Calculated properties

hexagonal ReB2 (P63/mmc)
functional: GGA-PBEsol
density of states within about 0.2 eV of the Fermi level: 0.210 states/eV per atom
Drude plasma energy (mean over directions): 6.132 eV
Drude plasma energy (in the basal plane): 4.560 eV
Drude plasma energy (along c): 8.439 eV
resistivity times mean free path, ρλ (mean over directions): 10.81 10⁻¹⁶ Ω m²
resistivity times mean free path, ρλ (in the basal plane): 17.31 10⁻¹⁶ Ω m²

AgCuAl2 (P-6m2)
functional: r²SCAN
density of states within about 0.2 eV of the Fermi level: 0.227 states/eV per atom
mean Fermi velocity: 8.916 10⁵ m/s

B2 ScAg (Pm-3m)
functional: r²SCAN
density of states within about 0.2 eV of the Fermi level: 0.706 states/eV per atom
mean Fermi velocity: 5.299 10⁵ m/s

hexagonal close-packed Mg, (0001)-plane biaxial strain: +1%
functional: r²SCAN
density of states within about 0.2 eV of the Fermi level: 0.392 states/eV per atom
Drude plasma energy (mean over directions): 7.420 eV
Drude plasma energy (in the basal plane): 7.309 eV
Drude plasma energy (along c): 7.635 eV
resistivity times mean free path, ρλ (mean over directions): 10.39 10⁻¹⁶ Ω m²
resistivity times mean free path, ρλ (in the basal plane): 10.63 10⁻¹⁶ Ω m²